Computed values

formula, system, method, remark, "dopant segregation energy referenced to the mid-film site, negative when segregation is favored [eV per Sm]"
"slab model of the orthorhombic Pca21 ZrO2 (100) surface (free-standing, 6 cation layers)", "polar axis c, 1×2 cell, bare, doped with 2 Sm for Zr and 1 O vacancy per 51 Å² cell, dopants in the outermost cation layer", LDA on r2SCAN+rVV10 geometries, the same calculation in r2SCAN+rVV10 missed its lab check; the doped film is only metastable; the doped film is only metastable with the dopants in the middle; includes a rearrangement of a face with the dopants in the middle, -0.721
"free-standing HfO2 slab (parent phase: monoclinic P21/c, orientation: (001), cation layers: 6)", "2×1 cell, bare, doped with 2 Sm for Hf and 1 O vacancy per 53 Å² cell, dopants in the outermost cation layer", one-shot HSE06 on r2SCAN+rVV10 orbitals and geometries, the same calculation in r2SCAN+rVV10 missed its lab check; includes a lasting rearrangement of the host; the doped film is only metastable with the dopants in the middle, -1.224
suspended 6-cation-layer-thick TiO2 membrane cut parallel to the (101) plane of anatase (I41/amd), "2×1 cell, bare, doped with 2 Sm for Ti and 1 O vacancy per 39 Å² cell, dopants in the second cation layer", r2SCAN on r2SCAN+rVV10 geometries, the same calculation in r2SCAN+rVV10 missed its lab check, -0.216